DFT results

GdFeO3-type barium zirconium sulfide
functional: DFT (PBE)
calculated band gap: 1.1 eV
measured: band gap = 1.73 eV (perovskite, direct, UV-Vis and photoluminescence)

MgLi2SiSe4 (I-4, #82)
functional: HSE06 hybrid DFT
formation energy: -1.1 eV/atom

CaAgKF6 (R-3, #148)
functional: r2SCAN meta-GGA
calculated band gap: 1.5 eV

Fe2CaS4 (P4/nbm, #125)
functional: r2SCAN meta-GGA
density: 3.11 g/cm³
energy above competing phases: 29 meV/atom
cohesive energy: 4.38 eV/atom

PbNaIF2 (Cmcm, #63)
functional: HSE06+D3
formation energy: -2.1 eV/atom

C4H2S4 (P1, #1)
functional: r2SCAN+D4
volume: 16 Å³/atom

FePtO3(OH) (P21)
functional: r2SCAN+U
magnetic moment: 0.0 μB/atom

Ru3Co4Sc12 (Immm, #71)
functional: r2SCAN meta-GGA
magnetic moment: 0.0 μB/atom

CrCaCl4 (I4/mcm, #140), double counting: following, kelvin: 600
functional: PBEsol+DMFT at 600 K
mean lasting moment of the Cr atoms by DMFT: 4.0 μB

NaTlPdF6 (R3)
functional: r2SCAN meta-GGA
density: 5.30 g/cm³
energy above competing phases: 64 meV/atom
cohesive energy: 3.38 eV/atom

IrNi3Ge3Sb (Pm, #6)
functional: r2SCAN meta-GGA
volume: 15 Å³/atom

CoHF3·H2O (P1, #1)
functional: r2SCAN meta-GGA
magnetic moment: 0.0 μB/atom

Ta5W2Os2Cu (R-3m)
functional: DFT (PBE)
magnetic moment: 0.0 μB/atom

Ta2TiB4 (Immm, #71)
functional: r2SCAN meta-GGA
density: 10.65 g/cm³
energy above competing phases: 15 meV/atom
cohesive energy: 7.45 eV/atom
states at Fermi level: 0.18 per eV per atom

TlAgS (P63/mmc)
functional: r2SCAN meta-GGA
formation energy: -0.3 eV/atom
measured: TlAgS (phase not stated): formation enthalpy = -72.9 kJ/mol, or -0.252 eV/atom (298 K, EMF)

manganese tetrafluoride (Cmce, #64)
functional: r2SCAN+U
largest altermagnetic splitting: 0.07 eV
mean altermagnetic splitting: 0.015 eV
lead of the best altermagnetic order over the best other: -0.2 meV per magnetic atom

Al2YLa (P21/m, #11)
functional: r2SCAN meta-GGA
magnetic moment: 0.1 μB/atom

Cd3AsAt3 (Amm2, #38)
functional: r2SCAN+rVV10
density: 6.44 g/cm³

TiO2-II (Pbcn)
functional: r2SCAN meta-GGA
formation energy: -3.3 eV/atom
measured: TiO2 (phase not stated): formation enthalpy = -938.7 kJ/mol (298 K)

Na2Ca(OH)2S·6H2O (P4mm, #99)
functional: r2SCAN+rVV10
formation energy: -1.2 eV/atom

PtNbB (Cmcm, #63)
functional: r2SCAN meta-GGA
magnetic moment: 0.0 μB/atom

MgZnO2 (I-42d)
functional: HSE06 hybrid DFT
formation energy: -2.1 eV/atom

FeSeI (I212121, #24)
functional: r2SCAN meta-GGA
formation energy: -0.3 eV/atom

O3-potassium chromium disulfide
functional: r2SCAN meta-GGA
net moment per magnetic atom with spins free to turn: 3.00 μB

CuRhCe (Pnma, #62)
functional: DFT (PBEsol)
energy to lift an f electron into the empty bands, in the Hubbard-I limit: 0.9 eV

TiCo4Be2Si (I4/mmm)
functional: r2SCAN meta-GGA
magnetic moment: 0.0 μB/atom

ordered LiBa0.5Sr0.5P (P-3m1, #164)
functional: HSE06 hybrid DFT
calculated band gap: 1.7 eV

K3Mg2Cr2F12 (C2/c)
functional: r2SCAN+U
remark: the magnetic order is undecided
largest atomic moment: 2.85 μB
magnetisation: 0.32 T
size of the spin polarisation at Fermi level: 100 %
lead of parallel spins over the best other order: 2 meV per magnetic atom

MnNiAc2O6 (C2/m, #12)
functional: r2SCAN+U
calculated least direct gap: 2.32 eV

CrK2Se2 (Immm, #71)
functional: DFT (PBE)
calculated least direct gap: 0.97 eV

FeKI4 (I41/a, #88)
functional: r2SCAN+rVV10
magnetic moment: 0.0 μB/atom

Tl3OI (R-3m, #166)
functional: HSE06 hybrid DFT
calculated least direct gap: 1.57 eV